RPBE//rev-vdW-DF2 predicts that the reaction Ru(tmm)(CO)3* → Ru(tmm)(CO)2* + CO* on Ru(0001) precovered with 7.5 H per nm² (1.59 nm² cell, tmm: trimethylenemethane) (remark: an adsorbed state may be short-lived; no saddle, as the path falls straight to the products) has an activation energy along the proposed path, from the adsorbed reactant of 0.03 eV.
rev-vdW-DF2 gives splitting of Al(CH$_{3}$)Br* into co-products AlBr* and CH$_{3}$* on the (110) face of molybdenum (remark: this method missed its lab check; a bond is so stretched that an adsorbate may be little more than its pieces; the barrier may be far too high, as the path may not begin at the reactant's lowest pose; no saddle, as the path falls straight to the products) an activation energy along the proposed path, from the adsorbed reactant of 0.80 eV.